Calculated properties

Calculations on a Zn atom (bonded to 4 O; 3.89 Å from the defect) at an O vacancy holding one H (charge -1; as H on metal; the missing O was bonded to 1 In, 1 Ga and 2 Zn; nearest metals Zn at 1.8 Å, In at 2.0 Å, Ga at 2.2 Å, Zn at 2.3 Å and In at 3.4 Å) in a-InGaZnO4 cooled at a rate of 270 × 10¹² K/s with HSE06 on r2SCAN geometries (remark: such values missed their lab check; a learned potential made the glass; it may ionize in a larger cell; metals trap two of the electrons, and in HSE06 such forms are almost never as stable as charge +1; includes a lasting rearrangement of the glass) yield a nuclear quadrupole coupling constant C_Q of ⁶⁷Zn of 31.1 MHz.